According to DFT (LDA), Ga₄P₃N (space group #8) (biaxial ε_∥ = +2.4%, (010) plane) has a calculated band-gap energy of 0.00 eV.